First-principles data

At the HSE06 hybrid DFT level, Ir2PdSn4 [R-3m] (remark: doubtful: it includes the strain energy of another functional's geometry) shows an E_f of -0.41 eV/atom.
According to TASK, a neutral K vacancy in K2NiPbN6O12 [Fm-3] (44-atom cell) has a total magnetization of the cell of 3 Bohr magnetons and a highest spin magnetic moment among all atomic sites of 1.223 Bohr magnetons.
At the vdW-DF2 level, NiGaSnSiO6 [R3] shows a magnetization M of 0.15 Bohr magnetons per atom.
According to HSE06 hybrid DFT, As substituting for Ge (9-fold site) in Sr5Ge3 [I4/mcm] (1 in 12) has a substitution energy E_sub of -1.36 eV.
According to r2SCAN meta-GGA, Ti4PdS8 [C2/m] has a cell parameter a of 11.80 Å, a b-axis lattice constant of 6.875 Å and a cell length c of 8.291 Å.
At the SCAN+rVV10 level, the (100) surface of MgAgCu2 [I4/mmm] (5.8 Å film) shows a DOS within ~0.2 eV of E_F of 0.335 states/eV per atom.
At the DFT-LDA level, a neutral In vacancy (V_In) (site 1 of 2) in CsKIn2I4 [P2/m] (supercell size: 32 atoms) shows a computed largest gap near E_F of 2.033 eV and a computed energy gap between occupied and unoccupied states of 0.000 eV.
At the DFT (PBEsol) level, a Ta atom occupying a vanadium lattice site (Ta_V) (next to 8 Mo and 6 V) in VMo [Pmmn] (Ta doping level: 25%) shows a DOS within ~0.4 eV of E_F of 0.819 states/eV per atom.
At the HSE06 hybrid DFT level, L12 NbCo3 [Pm-3m] shows a computed bandgap energy of 0.00 eV.
At the r2SCAN+rVV10 level, a sheet of Ga2SeS [Pm] (2 layers) shows a computed bandgap energy of 2.20 eV.
At the r2SCAN+SOC level, a (10-10)-oriented surface of Mg3Y3Au2Cu [P-62m] (19.6 Å thick film) (remark: doubtful: it includes the strain energy of another functional's geometry) shows a γ_surf of 1.34 J m⁻².
According to DFT (PBEsol), a neutral Fe-on-Mo antisite defect (Fe_Mo) (8-fold site) in V4Mo3Fe [P4/mmm] (32-atom supercell, referenced to the pure elements) has a formation enthalpy of 0.01 eV.
At the r2SCAN meta-GGA level, a (100)-oriented surface of CrSnO4 [I-4m2] (5.7 Å thick film) shows a γ_surf of 0.91 J m⁻².
At the PET-MAD-S 1.6 (machine-learned potential) level, a (10-10)-oriented surface of Sc2SiTe [R-3m] (4.5 Å thick film) shows a γ_surf of 0.98 J m⁻².
At the optPBE-vdW level, the (10-10) surface of Sr6PtBi2 [P-62m] (15.2 Å film) shows a work function Φ of 2.68 eV.
According to r2SCAN+D3(BJ)-ATM, Sc3BiTe2 [I4/mmm] has an E_f of -1.18 eV/atom.
At the HISS level, a (010)-oriented surface of YScIn2N4 [P21/m] (5.0 Å thick film) shows a computed direct band gap of 2.110 eV.
According to PBEsol+D3(BJ), a neutral H vacancy (V_H) (site 2 of 2) in orthorhombic BaH4P2O8 (60-atom supercell, referenced to the pure elements) (remark: doubtful: it includes the strain energy of another functional's geometry) has a formation enthalpy of 3.21 eV.
At the HSE06 hybrid DFT level, L21 ScNi2In shows a DOS within ~0.4 eV of E_F of 0.468 states/eV per atom.
According to DFT (PBEsol), Ti2CrCo [Fm-3m] has a lowest zone-centre optic mode frequency (negative when imaginary) of 234.2 cm-1.
According to DFT (PBEsol), La8AgGa2 [C2/m] has a B_0 of 39 GPa.
At the DFT (PBEsol) level, IrRu3O8 [R-3] shows a computed bandgap energy of 0.00 eV.
At the r2SCAN meta-GGA level, CoTi2Si2 [P4/mbm] shows a cell parameter a of 5.897 Å and a cell length c of 3.909 Å.
At the HSE12s level, a vanadium atom occupying a Cd lattice site in CdCN2 [R-3m] (V doping level: 12.5%) shows a computed largest gap near E_F of 2.794 eV, a computed energy gap between occupied and unoccupied states of 2.794 eV, a total magnetization of the cell of 3 Bohr magnetons and a highest spin magnetic moment among all atomic sites of 2.682 Bohr magnetons.